Computed values

| formula | space group | case | functional | softest optical mode frequency at q = 0 (negative if unstable) [cm⁻¹] |
|---|---|---|---|---|
| Nb2CoMo6 | C2/m | - | SevenNet-l3i5 (machine-learned potential) | 98.71 |
| Mn5Al3 | I4/mcm | - | GGA-PBEsol | -84.81 |
| ordered Ga0.8Al0.2As | I-4 | (001) in-plane biaxial strain of +0.5% | r²SCAN | 96.66 |
| Ag3Cd2PO6 | C2/m | - | GGA-PBEsol | 19.59 |